DFT results

rock salt cadmium(II) telluride | PBEsol+SOC | density of states within about 0.4 eV of the Fermi level 0.445 states/eV per atom